Calculated properties

DFT-PBEsol predicts that a 2-atom Ni cluster on CH3-terminated Si(111), with one CH3 per top-layer Si atom (most favorable adsorption geometry found, cluster unreacted with the surface) (remark: the same calculation in r2SCAN+rVV10 missed its lab check; may include a change of the surface itself; an atom lies within the surface) has a per-atom energy with the bulk metal as zero of 1.20 eV and an average binding energy per atom of the supported cluster, free-atom reference (positive = bound) of 4.26 eV.